Relaxed structures from a DFT study of C on Al's site in In3AlAs4 (P-43m)

They can include metastable forms and reference structures, such as a clean host or a free molecule. Learned potentials proposed many of the starting structures, and made any amorphous part.

A periodic cell (Al5As24CIn18, charge -1), relaxed in r2SCAN+rVV10:
48
Lattice="-5.9727 -5.9727 5.9727 -5.9727 5.9727 5.9727 -5.9727 0 -11.9455" pbc="T T T"
As -7.426 1.447 -7.408
In -9.026 -3.052 -5.957
Al -5.993 0.018 -5.968
In -9.022 3.045 -6.008
As -10.657 -4.694 -4.684
As -7.424 -1.448 -4.556
As -10.516 1.442 -4.545
As -4.538 1.435 -4.534
In -11.924 -3.052 -3.053
In -5.976 -2.972 -2.982
In -8.969 -0.011 -2.992
In -11.963 3.053 -3.045
In -14.99 -0.028 -2.919
In -2.938 0.038 -2.938
As -13.37 1.452 -1.454
As -10.535 -1.442 -1.448
As -4.537 -1.418 -1.424
As -7.41 1.433 -1.433
As -10.526 4.569 -1.431
In -8.96 -2.98 -0.005
Al -11.954 0.01 -0.011
Al -5.973 0.004 0.015
C -0.014 -0.008 0.003
In -8.962 3.004 -0.003
As -13.389 -1.421 1.424
As -10.513 1.436 1.434
As -4.549 1.444 1.448
As -7.396 4.564 1.429
As -7.387 -1.456 1.455
In -14.987 0.044 2.932
In -2.92 -0.021 2.913
In -11.944 -2.971 2.984
In -8.951 -0.012 2.989
In -5.945 3.05 3.035
In -5.987 -3.057 3.059
As -4.522 -1.423 4.52
As -13.38 1.432 4.532
As -7.395 1.442 4.537
As -10.495 -1.443 4.557
As -7.269 -4.702 4.687
As -4.713 4.685 4.699
In -8.898 -3.054 5.953
Al -11.928 0.017 5.972
Al -5.973 0 5.971
In -8.901 3.039 5.992
As -7.241 4.68 7.238
As -7.419 -1.428 7.418
As -10.489 1.445 7.409
